Relaxed structures from a DFT study of a Ga vacancy near the interface of SiO2 on the polar faces of Al0.25Ga0.75N

They can include metastable forms and reference structures, such as a clean host or a free molecule. Learned potentials proposed many of the starting structures, and made any amorphous part.

A periodic cell (Al20Ga58H6N75O73Si33, charge -3), relaxed in r2SCAN:
265
Lattice="11.4786 0 0 -0.4415 11.4701 0 0.8757 -0.6175 24.9292" pbc="T T T"
N 2.258 8.849 0.413
N 8.464 7.192 0.468
N 9.367 4.161 0.63
N 0.126 6.44 0.648
N 5.397 7.927 0.647
N 4.582 11.067 0.57
N 6.212 4.893 0.701
N 3.268 5.709 0.664
N 1.838 0.4 0.846
N 7.196 1.903 0.82
N 0.999 3.371 0.835
N 10.736 9.568 0.813
N 7.751 10.325 0.79
N 10.354 1.139 0.911
N 4.098 2.675 0.948
Ga 8.001 5.412 1.235
Ga 1.885 7.026 1.24
Ga 10.271 7.716 1.221
Ga 4.061 9.293 1.202
Ga 6.762 0.087 1.331
Ga 11.121 4.696 1.307
Al 4.986 6.172 1.349
Ga 7.187 8.521 1.299
Al 1.021 10.063 1.33
Ga 3.685 0.83 1.36
Ga 8.979 2.398 1.378
Ga 2.754 3.972 1.398
Al 9.455 10.85 1.411
Al 0.574 1.633 1.498
Ga 5.881 3.166 1.468
N 11.124 4.687 3.234
N 7.994 5.449 3.201
N 4.969 6.216 3.238
N 1.931 7 3.189
N 10.24 7.714 3.163
N 7.125 8.486 3.222
N 4.078 9.221 3.162
N 1.069 9.983 3.219
N 6.739 0.095 3.259
N 3.652 0.838 3.318
N 8.926 2.418 3.303
N 2.771 4.003 3.314
N 9.399 10.801 3.255
N 0.606 1.616 3.354
N 5.873 3.21 3.367
Ga 0.129 6.486 3.848
Ga 10.265 1.118 3.892
Ga 7.167 1.877 3.946
Ga 4.081 2.662 3.915
Ga 0.994 3.447 3.913
Ga 9.353 4.215 3.904
Al 6.281 4.978 3.901
Al 3.219 5.756 3.894
Ga 8.489 7.226 3.877
Al 5.385 7.988 3.851
Al 2.349 8.744 3.92
Ga 10.744 9.503 3.918
Ga 7.632 10.276 3.902
Ga 4.54 11.002 3.884
Ga 1.888 0.259 4.083
N 5.43 8.011 5.743
N 2.525 8.589 5.715
N 10.227 1.133 5.801
N 4.112 2.696 5.832
N 0.944 3.521 5.822
N 9.397 4.215 5.841
N 6.29 4.972 5.784
N 3.203 5.71 5.781
N 0.149 6.452 5.799
N 8.477 7.208 5.808
N 10.583 9.487 5.759
N 7.55 10.32 5.833
N 4.579 10.995 5.822
N 7.137 1.844 5.873
N 1.915 0.475 6.02
Ga 3.759 0.885 6.379
Ga 0.489 1.731 6.365
Ga 8.921 2.404 6.441
Ga 2.743 3.951 6.438
Al 11.132 4.734 6.432
Al 1.907 7.007 6.363
Ga 10.279 7.773 6.393
Al 4.088 9.22 6.384
Ga 9.397 10.77 6.389
Al 6.718 0.08 6.45
Ga 5.865 3.208 6.478
Ga 8.034 5.463 6.498
Ga 4.963 6.251 6.467
Ga 7.164 8.501 6.455
Al 1.841 0.234 8.062
N 6.69 0.099 8.338
N 3.634 0.857 8.341
N 0.545 1.589 8.302
N 11.133 4.649 8.316
N 1.886 6.912 8.272
N 10.206 7.706 8.337
N 4.151 9.204 8.3
N 9.341 10.789 8.325
N 8.918 2.381 8.357
N 5.804 3.212 8.429
N 2.766 3.883 8.373
N 7.098 8.464 8.421
N 7.977 5.415 8.45
N 5.013 6.221 8.467
Ga 2.341 8.725 8.8
N 0.992 10.07 8.751
Ga 10.267 1.094 8.947
Al 4.053 2.625 8.929
Ga 0.081 6.453 8.902
Ga 10.648 9.495 8.905
Ga 7.151 1.887 8.997
Ga 0.987 3.341 9.008
Ga 9.37 4.154 9.012
Ga 3.222 5.662 9.009
Ga 7.582 10.277 8.955
Ga 4.485 11.003 8.975
Al 6.266 4.933 9.127
Ga 8.465 7.214 9.072
Al 5.383 7.989 9.104
N 4.054 2.664 10.784
N 11.598 6.492 10.827
N 2.34 8.677 10.789
Ga 1.026 10.126 10.83
N 10.246 1.129 10.868
N 7.205 1.887 10.933
N 0.951 3.317 10.949
N 9.389 4.096 10.937
N 10.65 9.533 10.911
N 7.601 10.292 10.878
N 3.16 5.705 11.012
N 8.488 7.217 11.015
N 4.462 10.975 10.964
N 6.275 4.919 11.099
N 5.332 8.041 11.076
N 1.878 0.406 11.241
Al 1.841 6.977 11.163
Ga 3.617 0.888 11.296
Ga 9.364 10.819 11.412
Ga 6.692 0.101 11.495
Al 8.948 2.354 11.55
Ga 11.173 4.685 11.482
Al 0.505 1.557 11.585
Ga 5.787 3.061 11.574
Ga 2.713 3.854 11.634
Ga 7.179 8.528 11.636
Ga 8.129 5.406 11.675
Ga 10.289 7.766 11.674
Al 3.909 9.252 11.65
Ga 4.933 6.22 11.78
O 5.302 2.168 13.131
O 11.572 1.241 13.239
H 2.776 3.761 13.161
O 11.395 5.157 13.229
H 10.491 7.848 13.191
O 3.129 9.187 13.236
O 6.839 -0.153 13.266
O 9.087 2.153 13.277
O 8.704 5.315 13.408
O 7.548 8.899 13.408
O 4.941 6.21 13.637
O 9.028 11.087 13.753
Si 10.155 1.165 13.97
Si 7.482 10.394 13.991
Si 10.113 5.271 14.18
Si 5.36 2.374 14.714
Si 3.184 9.208 14.841
O 6.443 3.58 14.964
Si 4.295 6.327 15.103
O 4.263 10.355 15.142
O 3.844 2.697 15.215
O 10.242 4.037 15.229
O 10.165 6.568 15.207
O 3.093 5.222 15.267
O 3.608 7.757 15.368
O 10.538 1.497 15.526
O 6.949 10.441 15.535
O 5.867 1.155 15.655
O 1.241 3.203 15.68
O 1.832 9.504 15.742
Si 2.774 3.733 15.824
Si 5.479 11.037 15.923
Si 11.138 2.951 15.986
O 7.917 5.527 16.08
Si 7.275 4.026 16.26
O 5.328 6.269 16.394
Si 9.072 6.661 16.371
O 8.674 8.242 16.59
O 10.908 9.707 16.714
O 8.319 2.922 16.815
Si 0.987 9.412 17.119
O 3.064 3.797 17.403
Si 9.469 9.399 17.413
O 6.2 4.116 17.487
O 5.173 10.673 17.465
O 10.799 3.07 17.59
O 8.565 10.718 17.736
Si 5.773 5.637 17.825
O 9.638 6.228 17.834
O 1.074 7.977 17.931
Si 9.268 2.935 18.136
O 1.514 10.563 18.172
O 7.069 6.249 18.643
Si 3.202 4.632 18.753
O 4.5 5.61 18.814
O 1.917 5.596 18.924
O 9.883 8.892 18.904
Si 5.504 -0.367 19.003
O 9.113 1.571 18.976
Si 8.605 5.77 19
Si 8.555 0.066 19.088
O 4.54 0.938 19.139
O 8.795 4.158 19.113
Si 1.463 7.108 19.264
O 6.989 0.11 19.395
Si 1.748 -0.354 19.693
O 3.391 3.465 19.841
O 4.556 9.785 19.832
O 2.125 1.204 19.907
O 2.709 7.864 19.962
Si 3.6 1.885 20.079
O 11.252 10.88 20.107
Si 10.04 9.83 20.221
O 11.711 6.876 20.321
O 9.054 6.484 20.372
O 8.738 10.759 20.372
Si 3.343 9.151 20.713
O 2.208 10.303 20.757
Si 10.334 7.13 21.124
O 10.234 8.728 21.363
O 4.319 1.909 21.516
O 5.743 -0.261 22.093
O 3.65 8.682 22.241
Si 5.221 1.16 22.604
O 10.194 6.484 22.636
O 6.155 8.641 23.128
O 5.338 4.183 23.176
O 11.477 4.251 23.227
O 1.552 7.318 23.188
O 10.186 1.911 23.332
O 8.76 4.085 23.305
O 2.742 4.725 23.272
O 6.431 1.933 23.356
O 7.417 6.273 23.357
O 8.169 -0.557 23.517
O 1.534 0.89 23.459
O 4.69 6.602 23.486
Si 2.671 8.402 23.537
O 8.744 8.354 23.489
Ga 5.982 10.371 23.538
Ga 1.167 5.573 23.644
O 1.974 9.885 23.602
O 10.309 10.382 23.578
O 4.096 0.67 23.731
Si 10.188 3.458 23.75
Ga 7.003 3.72 23.705
Si 8.966 6.777 23.672
Si 4.192 5.076 23.8
Si 6.151 7.237 23.808
Ga 11.275 0.611 23.879
Si 2.687 -0.051 24.026
Si 8.84 9.876 23.961
H 8.032 1.254 24.725
H 1.893 2.704 24.74
H 11.585 9.041 24.722
H 5.052 2.067 24.865

A periodic cell (Al20Ga58H6N75O73Si33, charge +3), relaxed in r2SCAN:
265
Lattice="11.4786 0 0 -0.4415 11.4701 0 0.8757 -0.6175 24.9292" pbc="T T T"
N 2.342 8.749 0.405
N 8.472 7.123 0.455
N 4.632 11.019 0.529
N 5.418 7.89 0.639
N 9.394 4.126 0.663
N 6.233 4.864 0.723
N 3.297 5.681 0.682
N 0.16 6.403 0.651
N 7.21 1.872 0.847
N 1.033 3.386 0.808
N 7.754 10.283 0.827
N 1.88 0.421 0.891
N 10.355 1.127 0.905
N 4.135 2.689 0.912
N 10.725 9.508 0.857
Al 1.077 10.018 1.024
Ga 10.259 7.613 1.122
Ga 3.798 0.839 1.18
Ga 8.014 5.366 1.221
Ga 1.924 6.979 1.225
Ga 4.111 9.257 1.173
Ga 6.777 0.053 1.311
Ga 11.143 4.673 1.296
Al 5.013 6.145 1.343
Ga 7.2 8.467 1.258
Al 9.443 10.86 1.337
Al 0.562 1.672 1.385
Ga 8.988 2.377 1.374
Ga 2.787 3.957 1.39
Ga 5.907 3.152 1.475
N 1.133 9.921 3.064
N 3.748 0.834 3.235
N 8.03 5.425 3.226
N 1.964 6.973 3.209
N 10.268 7.659 3.168
N 7.16 8.458 3.23
N 4.119 9.206 3.17
N 6.776 0.065 3.278
N 0.621 1.62 3.293
N 8.969 2.379 3.334
N 2.804 3.971 3.334
N 11.167 4.657 3.26
N 4.999 6.2 3.255
Ga 10.805 9.453 3.338
N 9.455 10.768 3.285
Ga 1.962 0.284 3.411
N 5.901 3.183 3.396
Ga 0.183 6.448 3.824
Ga 10.318 1.109 3.878
Ga 7.196 1.852 3.942
Ga 4.114 2.638 3.911
Ga 1.041 3.423 3.91
Ga 9.386 4.193 3.895
Al 6.305 4.96 3.895
Al 3.259 5.73 3.892
Ga 8.496 7.197 3.856
Al 5.417 7.967 3.85
Al 2.409 8.71 3.86
Ga 7.646 10.238 3.866
Ga 4.572 10.98 3.873
N 2.498 8.652 5.71
N 10.305 1.126 5.829
N 6.307 4.968 5.796
N 3.219 5.726 5.795
N 0.183 6.454 5.813
N 8.521 7.26 5.821
N 5.438 8.025 5.766
N 7.606 10.303 5.841
N 1.864 0.041 5.923
N 7.17 1.828 5.887
N 4.082 2.624 5.858
N 0.993 3.432 5.851
N 9.439 4.227 5.854
N 4.579 10.995 5.853
N 0.962 10.5 6.236
Al 1.948 7.027 6.407
Al 4.105 9.223 6.442
Al 6.727 0.084 6.487
Ga 8.914 2.457 6.462
Ga 5.883 3.197 6.491
Ga 2.785 3.966 6.476
Al 11.185 4.692 6.452
Ga 8.036 5.44 6.522
Ga 4.988 6.254 6.503
Ga 7.154 8.495 6.523
Ga 3.881 0.873 6.565
Ga 0.43 1.795 6.601
Ga 10.232 7.431 6.576
Ga 9.169 11.023 6.587
N 11.184 4.686 8.326
N 1.926 6.979 8.3
N 6.751 0.109 8.372
N 3.665 0.901 8.44
N 0.645 1.601 8.444
N 8.977 2.388 8.368
N 5.859 3.233 8.432
N 2.805 3.932 8.396
N 10.281 7.794 8.407
N 4.172 9.241 8.356
N 9.429 10.781 8.401
N 8.033 5.457 8.46
N 5.054 6.253 8.49
N 7.128 8.488 8.467
N 1.064 10.154 8.542
Ga 2.347 8.799 8.9
Al 4.112 2.705 8.982
Ga 9.417 4.181 9.042
Ga 0.16 6.478 8.98
Al 1.96 0.381 9.124
Ga 10.297 1.127 9.058
Ga 7.194 1.915 9.051
Ga 1.042 3.436 9.093
Ga 3.262 5.717 9.051
Ga 8.492 7.253 9.147
Ga 10.826 9.575 9.103
Ga 7.626 10.275 9.062
Ga 4.552 11.024 9.076
Al 6.309 4.963 9.152
Al 5.398 8.016 9.17
N 4.085 2.747 10.798
N 10.3 1.13 10.924
N 9.431 4.114 10.936
N 0.153 6.51 10.88
N 2.363 8.697 10.86
N 7.696 10.308 10.948
N 7.25 1.93 10.986
N 0.985 3.332 11.007
N 3.193 5.738 11.023
N 4.527 11.043 11.035
N 2.005 0.438 11.053
N 6.314 4.947 11.099
N 8.534 7.259 11.06
N 5.339 8.094 11.149
N 10.814 9.598 11.098
Al 1.876 6.979 11.252
Ga 6.787 0.129 11.556
Ga 3.82 1.036 11.604
Al 0.556 1.563 11.624
Al 9.012 2.388 11.599
Ga 5.815 3.103 11.611
Ga 11.188 4.695 11.557
Ga 1.189 10.073 11.597
Ga 9.431 10.84 11.635
Ga 2.75 3.916 11.686
Ga 8.154 5.421 11.688
Ga 7.204 8.551 11.718
Al 3.931 9.351 11.688
Ga 4.967 6.23 11.823
Ga 10.327 7.764 11.776
O 5.046 1.965 13.037
O 2.655 9.792 13.109
O 11.699 0.962 13.219
H 2.793 3.791 13.199
O 6.944 -0.055 13.315
O 9.296 2.137 13.279
O 11.405 5.176 13.277
H 10.532 7.868 13.288
O 8.715 5.259 13.378
O 7.528 8.921 13.473
O 4.969 6.024 13.632
O 9.082 11.042 13.74
Si 10.285 1.097 14.008
Si 7.489 10.41 14.075
Si 10.096 5.252 14.215
O 3.245 7.706 14.55
Si 5.188 2.283 14.663
O 6.375 3.417 14.745
Si 2.993 9.291 14.686
O 4.4 10.038 14.889
Si 4.107 6.373 14.961
O 3.715 2.737 15.142
O 10.159 4 15.219
O 10.098 6.568 15.185
O 2.969 5.244 15.251
O 10.606 1.464 15.538
O 5.594 1.02 15.563
O 6.906 10.481 15.588
O 1.143 3.237 15.704
Si 2.673 3.761 15.844
O 1.903 9.561 15.842
O 7.744 5.612 15.867
Si 5.351 10.92 15.862
Si 11.057 2.966 16.046
Si 7.105 4.1 16.047
O 5.005 6.633 16.321
Si 8.936 6.686 16.291
O 8.637 8.287 16.517
O 8.111 3.037 16.736
O 10.928 9.669 16.651
O 5.886 4.311 17.099
Si 0.969 9.402 17.18
O 4.827 10.582 17.342
O 2.969 3.787 17.409
Si 9.478 9.407 17.353
O 10.595 3.094 17.601
Si 5.558 5.802 17.644
O 8.623 10.762 17.628
O 9.444 6.189 17.747
O 1.079 7.935 17.907
Si 9.033 2.99 18.084
O 1.424 10.529 18.281
O 6.891 6.311 18.467
O 4.367 5.666 18.719
Si 3.122 4.627 18.76
Si 5.347 -0.433 18.891
Si 8.457 0.053 18.948
O 8.849 1.607 18.878
Si 8.39 5.797 18.916
O 9.884 8.924 18.856
O 1.814 5.548 18.998
O 6.882 -0.072 19.138
O 4.479 0.922 19.132
O 8.53 4.186 19.075
Si 1.366 7.074 19.273
Si 1.66 -0.351 19.79
O 3.396 3.461 19.839
O 4.416 9.757 19.782
O 2.075 1.201 19.976
Si 3.559 1.877 20.081
O 2.567 7.837 20.051
Si 9.931 9.855 20.189
O 11.171 10.885 20.236
O 8.861 6.519 20.286
O 11.552 6.908 20.26
O 8.632 10.796 20.268
Si 3.24 9.145 20.704
O 2.125 10.307 20.871
Si 10.159 7.141 21.025
O 10.006 8.73 21.34
O 4.28 1.884 21.539
O 5.809 -0.248 22.025
O 3.646 8.729 22.245
O 10.112 6.436 22.537
Si 5.244 1.143 22.563
O 6.153 8.6 23.112
O 5.36 4.173 23.189
O 1.584 7.263 23.204
O 11.49 4.211 23.26
O 2.751 4.634 23.323
O 6.425 1.913 23.383
O 10.157 1.873 23.369
O 8.786 4.104 23.372
O 7.376 6.2 23.351
Ga 6.041 10.342 23.427
O 1.539 0.81 23.486
O 4.647 6.589 23.491
Si 2.753 8.295 23.519
O 7.787 10.873 23.524
Ga 1.192 5.523 23.596
Si 8.939 6.671 23.622
O 8.711 8.266 23.577
O 4.152 0.558 23.736
Ga 7.02 3.7 23.679
O 10.359 10.279 23.713
Ga 11.256 0.558 23.817
Si 10.203 3.426 23.763
Si 4.2 5.04 23.799
Si 6.137 7.196 23.781
O 2 9.767 23.859
Si 2.72 -0.096 24.022
Si 8.85 9.794 23.972
H 8.045 1.238 24.749
H 1.945 2.785 24.711
H 5.139 2.149 24.829
H 11.478 9.002 24.766

A periodic cell (Al20Ga58H6N75O73Si33, charge +4, net moment 1 μB), relaxed in r2SCAN:
265
Lattice="11.4786 0 0 -0.4415 11.4701 0 0.8757 -0.6175 24.9292" pbc="T T T"
N 2.346 8.748 0.438
N 8.485 7.112 0.463
N 4.62 11.024 0.585
N 9.41 4.112 0.685
N 6.241 4.84 0.741
N 3.309 5.655 0.696
N 0.177 6.373 0.671
N 5.427 7.87 0.665
N 1.894 0.401 0.881
N 7.234 1.857 0.873
N 1.05 3.334 0.862
N 10.757 9.487 0.912
N 7.75 10.269 0.863
N 10.399 1.124 0.965
N 4.142 2.633 0.965
Ga 10.276 7.586 1.125
Al 1.105 10.032 1.094
Ga 8.024 5.348 1.218
Ga 1.94 6.962 1.216
Ga 4.125 9.249 1.177
Ga 6.774 0.045 1.333
Ga 3.75 0.796 1.311
Ga 11.167 4.635 1.305
Al 5.024 6.123 1.35
Ga 7.21 8.451 1.267
Al 9.457 10.85 1.327
Ga 9.014 2.361 1.395
Ga 2.804 3.926 1.401
Al 0.62 1.611 1.488
Ga 5.915 3.124 1.485
N 8.041 5.408 3.237
N 1.98 6.956 3.224
N 10.277 7.632 3.181
N 7.172 8.444 3.246
N 4.133 9.193 3.198
N 1.133 9.922 3.155
N 6.779 0.059 3.306
N 3.698 0.798 3.344
N 11.188 4.629 3.279
N 5.013 6.185 3.268
Ga 10.8 9.434 3.331
N 9.457 10.753 3.302
N 0.663 1.566 3.388
N 8.984 2.366 3.361
N 5.908 3.165 3.414
N 2.818 3.954 3.354
Ga 0.194 6.421 3.807
Ga 8.504 7.179 3.846
Al 5.433 7.952 3.842
Al 2.416 8.697 3.81
Ga 1.945 0.208 3.881
Ga 10.335 1.095 3.893
Ga 4.121 2.617 3.93
Ga 1.059 3.393 3.935
Ga 9.401 4.18 3.896
Al 6.318 4.942 3.894
Al 3.277 5.707 3.882
Ga 7.655 10.231 3.859
Ga 4.581 10.978 3.897
Ga 7.211 1.845 3.952
N 2.577 8.592 5.711
N 6.322 4.967 5.804
N 3.242 5.73 5.799
N 0.2 6.432 5.817
N 8.528 7.255 5.825
N 5.45 8.019 5.772
N 10.342 1.123 5.857
N 7.199 1.836 5.905
N 4.104 2.632 5.885
N 1.02 3.404 5.884
N 9.457 4.227 5.865
N 7.605 10.302 5.854
N 4.596 11.011 5.885
N 1.892 0.125 6.058
Al 1.945 6.955 6.403
Al 4.193 9.258 6.447
Al 6.734 0.107 6.488
Ga 3.799 0.866 6.547
Ga 8.957 2.45 6.46
Ga 5.901 3.19 6.491
Ga 2.801 3.956 6.474
Al 11.205 4.651 6.453
Ga 8.051 5.429 6.513
Ga 5.011 6.245 6.5
Ga 10.244 7.411 6.539
Ga 7.176 8.5 6.515
Ga 0.581 1.664 6.561
Ga 9.168 11.034 6.558
N 1.247 10.438 6.743
N 1.277 10.393 8.039
N 11.194 4.712 8.333
N 1.922 6.997 8.287
N 6.78 0.135 8.384
N 8.995 2.407 8.375
N 5.895 3.266 8.441
N 2.822 3.963 8.407
N 10.301 7.804 8.383
N 4.195 9.279 8.356
N 9.457 10.804 8.388
N 3.743 0.963 8.461
N 0.651 1.645 8.462
N 8.052 5.473 8.461
N 5.069 6.278 8.495
N 7.144 8.51 8.47
Ga 2.428 8.751 8.86
Ga 10.322 1.168 9.05
Al 4.159 2.757 8.986
Ga 9.431 4.194 9.044
Ga 0.161 6.481 8.984
Al 2.038 0.569 9.107
Ga 7.22 1.947 9.059
Ga 1.05 3.471 9.092
Ga 3.291 5.726 9.063
Ga 8.477 7.247 9.145
Ga 7.622 10.304 9.065
Ga 4.586 11.081 9.085
Al 6.33 4.985 9.155
Al 5.424 8.03 9.176
Ga 10.612 9.515 9.165
N 4.099 2.797 10.807
N 2.341 8.775 10.768
N 10.309 1.154 10.915
N 9.447 4.141 10.939
N 0.161 6.547 10.88
N 7.719 10.329 10.95
N 2.022 0.455 11.003
N 7.267 1.962 10.997
N 1.001 3.358 11.016
N 3.197 5.794 11.028
N 4.547 11.074 11.043
N 6.329 4.981 11.102
N 8.551 7.288 11.058
N 5.341 8.123 11.144
N 10.853 9.638 11.059
Al 1.878 7.032 11.238
Ga 6.811 0.162 11.568
Ga 3.86 1.082 11.608
Al 0.562 1.584 11.607
Al 9.03 2.415 11.604
Ga 5.835 3.138 11.629
Ga 11.2 4.714 11.571
Ga 1.212 10.128 11.63
Ga 2.76 3.958 11.7
Ga 8.166 5.439 11.693
Ga 7.213 8.579 11.722
Al 3.94 9.385 11.659
Ga 9.435 10.891 11.661
Ga 4.982 6.256 11.838
Ga 10.335 7.763 11.789
O 5.054 1.973 13.034
O 2.611 9.764 13.066
O 11.728 0.899 13.181
H 2.813 3.856 13.211
O 6.98 -0.02 13.32
O 9.36 2.145 13.271
O 11.418 5.251 13.271
H 10.55 7.998 13.285
O 8.738 5.286 13.373
O 7.53 8.936 13.473
O 4.995 6.033 13.636
O 9.102 11.042 13.734
Si 10.329 1.091 14.006
Si 7.492 10.42 14.09
Si 10.113 5.282 14.224
O 3.28 7.729 14.51
Si 5.198 2.305 14.668
O 6.388 3.434 14.721
Si 2.985 9.302 14.676
O 4.365 10.109 14.827
Si 4.126 6.392 14.963
O 3.723 2.766 15.124
O 10.185 4.011 15.197
O 2.981 5.271 15.245
O 10.107 6.599 15.183
O 10.662 1.473 15.523
O 5.605 1.044 15.566
O 6.878 10.477 15.586
O 1.159 3.265 15.692
Si 2.687 3.788 15.844
O 7.755 5.635 15.844
O 1.902 9.552 15.831
Si 5.325 10.936 15.855
Si 11.078 2.984 16.043
Si 7.113 4.126 16.031
O 5.012 6.665 16.321
Si 8.938 6.711 16.289
O 8.639 8.309 16.505
O 10.941 9.665 16.639
O 8.122 3.064 16.712
O 5.885 4.336 17.069
Si 0.975 9.398 17.187
Si 9.491 9.42 17.347
O 4.777 10.571 17.315
O 2.983 3.804 17.404
O 10.597 3.103 17.588
Si 5.561 5.82 17.643
O 8.65 10.786 17.599
O 9.447 6.206 17.739
O 1.089 7.929 17.903
Si 9.031 3.004 18.071
O 1.433 10.526 18.279
O 6.898 6.324 18.455
O 4.372 5.676 18.715
Si 3.13 4.631 18.766
O 9.887 8.936 18.85
Si 5.34 -0.448 18.872
Si 8.46 0.059 18.921
O 8.826 1.62 18.853
Si 8.396 5.812 18.913
O 1.816 5.545 19.004
O 6.885 -0.107 19.073
O 4.492 0.917 19.118
O 8.533 4.2 19.061
Si 1.371 7.073 19.278
Si 1.672 -0.353 19.794
O 3.41 3.457 19.83
O 4.419 9.749 19.776
O 2.095 1.196 19.975
Si 3.579 1.873 20.076
O 2.575 7.83 20.05
Si 9.933 9.869 20.185
O 8.636 10.813 20.245
O 11.179 10.889 20.232
O 8.865 6.533 20.282
O 11.552 6.922 20.26
Si 3.248 9.136 20.709
O 2.133 10.298 20.871
Si 10.16 7.155 21.027
O 9.999 8.745 21.34
O 4.318 1.887 21.522
O 5.831 -0.257 22.03
O 3.649 8.707 22.25
O 10.112 6.44 22.534
Si 5.252 1.133 22.565
O 5.381 4.168 23.191
O 1.588 7.247 23.238
O 6.144 8.609 23.176
O 11.492 4.202 23.275
O 2.766 4.614 23.334
O 10.169 1.85 23.413
O 6.429 1.892 23.406
O 8.793 4.086 23.397
O 7.384 6.203 23.364
O 1.557 0.8 23.476
O 4.654 6.577 23.518
Si 2.748 8.297 23.53
Ga 6.035 10.358 23.458
Ga 1.208 5.499 23.605
Si 8.947 6.673 23.627
O 8.721 8.268 23.594
O 7.789 10.871 23.561
O 4.158 0.554 23.719
Ga 7.028 3.668 23.689
Si 10.212 3.408 23.782
Si 4.216 5.022 23.805
Si 6.141 7.187 23.803
O 10.367 10.277 23.823
Ga 11.297 0.559 23.87
O 1.999 9.759 23.85
Si 2.736 -0.106 24.028
Si 8.848 9.791 24.01
H 8.073 1.219 24.775
H 1.953 2.682 24.764
H 11.541 8.985 24.817
H 5.132 2.036 24.877
